Computed values

1. Sc4Sb3P (Cmmm), 121Sb Mössbauer spectrum: DFT (r2SCAN) average Mössbauer isomer shift (IS) referenced to InSb 1.22 mm/s
2. LaPuZn2Sb2O2 (P4mm), 121Sb Mössbauer spectrum: DFT (r2SCAN) average Mössbauer isomer shift (IS) referenced to InSb 0.80 mm/s
3. SrCuSbS$_3$ (Pbam), Sb-121 Mossbauer data: DFT (r2SCAN) average Mössbauer isomer shift (IS) referenced to InSb -3.77 mm/s
4. Au$_2$Sb$_3$ (gold antimonide) (R$\bar{3}$m), Sb-121 Mossbauer data: DFT (r2SCAN) average Mössbauer isomer shift (IS) referenced to InSb -2.05 mm/s
5. BaSr2In2Sb4 (C2/m), 121Sb Mössbauer spectrum: r²SCAN+rVV10 average Mössbauer isomer shift (IS) referenced to InSb 0.00 mm/s
6. ordered Zr$_{0.75}$Ti$_{0.25}$Sb$_{0.5}$P$_{0.5}$ (P3m1), Sb-121 Mossbauer data: DFT (r2SCAN) average Mössbauer isomer shift (IS) referenced to InSb 1.18 mm/s
7. CaCu$_6$Sb$_4$ (calcium copper antimonide) (P$\bar{6}$), Sb-121 Mossbauer data: DFT (r2SCAN) average Mössbauer isomer shift (IS) referenced to InSb -0.45 mm/s
8. Sb$_2$Se$_3$ (P2$_1$/m), Sb-121 Mossbauer data: r²SCAN+rVV10 average Mössbauer isomer shift (IS) referenced to InSb -5.96 mm/s
9. Y6Sb3PSe2 (C2/m), 121Sb Mössbauer spectrum: r²SCAN+rVV10 average Mössbauer isomer shift (IS) referenced to InSb 1.61 mm/s
10. CsNaMg2Sb2 (P4mm), 121Sb Mössbauer spectrum: r²SCAN+rVV10 average Mössbauer isomer shift (IS) referenced to InSb 0.99 mm/s
11. Ca$_3$Ac$_2$Sb$_3$O$_{14}$ (C2/m), Sb-121 Mossbauer data: DFT (r2SCAN) average Mössbauer isomer shift (IS) referenced to InSb 7.98 mm/s
12. Sc$_6$BiSb$_5$ (scandium bismuth antimonide) (C2/m), Sb-121 Mossbauer data: r²SCAN+rVV10 average Mössbauer isomer shift (IS) referenced to InSb 1.32 mm/s